Calculated properties

compound & symmetry & method & result & experimental value \\
\hline
Y$_{5}$CdAs$_{4}$ & I4/m & DFT-r2SCAN & density 5.60 g/cm³; energy above competing phases 131 meV/atom; cohesive energy 4.72 eV/atom; states at Fermi level 0.58 per eV per atom & - \\
BaMn$_{2}$CmO$_{6}$ & P4/mmm & DFT-r2SCAN & density 8.39 g/cm³; energy above competing phases 29 meV/atom; cohesive energy 5.65 eV/atom; states at Fermi level 0.10 per eV per atom & - \\
MnCuP & Fddd & r²SCAN+rVV10 & density 5.78 g/cm³; energy above competing phases 23 meV/atom; cohesive energy 4.08 eV/atom & - \\
NaCl-type CdTe & - & DFT-PBE & density 6.94 g/cm³; energy above competing phases 180 meV/atom; cohesive energy 1.86 eV/atom; states at Fermi level 0.56 per eV per atom & CdTe (F-43m): cohesive energy = 99 kcal/mol; CdTe (cubic, F-43m): density = 5.85 g/cm³ \\
CsAgCl$_{3}$ & I4/mcm & r²SCAN+rVV10 & density 4.31 g/cm³; energy above competing phases -41 meV/atom; cohesive energy 2.99 eV/atom; states at Fermi level 0.20 per eV per atom & - \\
spinel Lu$_{2}$MnS$_{4}$ & - & DFT-r2SCAN & density 5.47 g/cm³; energy above competing phases -5 meV/atom; cohesive energy 5.37 eV/atom & density = 5.44 g/cm³ (spinel) \\
Ni$_{2}$FeOF$_{5}$ & P$\bar{4}$2$_{1}$m & r²SCAN+U & density 4.72 g/cm³; energy above competing phases 29 meV/atom & - \\
Na$_{2}$PbI$_{4}$ & I4/mmm & DFT-r2SCAN & density 4.64 g/cm³; energy above competing phases 22 meV/atom; cohesive energy 2.58 eV/atom & - \\
antifluorite Cu$_{2}$S & - & DFT-r2SCAN & density 6.26 g/cm³; energy above competing phases 97 meV/atom; cohesive energy 3.71 eV/atom & density = 5.6 g/cm³ (β, cubic CaF2 type); Cu2S (phase not stated): cohesive energy = 3.55 eV per atom (heats of formation) \\
Ba$_{2}$SiP$_{4}$ & I$\bar{4}$2d & r²SCAN+rVV10 & density 3.93 g/cm³; energy above competing phases -24 meV/atom; cohesive energy 4.32 eV/atom & - \\
KLi$_{2}$AlF$_{6}$ & P312 & DFT-r2SCAN & density 2.47 g/cm³; cohesive energy 4.74 eV/atom & - \\
LaZnSn$_{2}$ & P4/nmm & DFT-r2SCAN & density 7.05 g/cm³; energy above competing phases 35 meV/atom; cohesive energy 3.53 eV/atom; states at Fermi level 0.42 per eV per atom & - \\
NaGdCl$_{4}$ & P$\bar{1}$ & DFT-r2SCAN & density 3.47 g/cm³; energy above competing phases -5 meV/atom; cohesive energy 4.15 eV/atom & - \\
SbH$_{2}$AsO$_{6}$ & P1 & r²SCAN+rVV10 & density 4.79 g/cm³; energy above competing phases 67 meV/atom; cohesive energy 4.02 eV/atom & - \\
RbCuAu$_{2}$Te$_{2}$ & Cmme & r²SCAN+rVV10 & density 7.82 g/cm³; energy above competing phases 60 meV/atom; cohesive energy 3.26 eV/atom & - \\
Fe$_{2}$O(AsO$_{4}$) & Pnnm & r²SCAN+U & density 4.13 g/cm³; energy above competing phases 43 meV/atom & - \\